- Ir5GaAl4 [P4/mmm], neutral Ir vacancy (site 1 of 3), 40-atom cell: HSE06 DOS within ~0.4 eV of EF 0.148 states/eV per atom
- LaYRuCu [F-43m]: SevenNet-l3i5 (machine-learned potential) enthalpy of formation -0.2 eV atom⁻¹